First-principles data

Q: What does detailed balance with unit sticking on r2SCAN+rVV10//rev-vdW-DF2 give for AlH(N(CH3)2)2/NiAl(110) (Al/Ni-terminated) (remark: the same calculation in rev-vdW-DF2 missed its lab check on binding energies)?
A: The log10 k_des(200 °C) in s⁻¹ is -12.2, the log10 k_des(300 °C) in s⁻¹ is -6.7 and the log10 k_des(400 °C) in s⁻¹ is -2.9.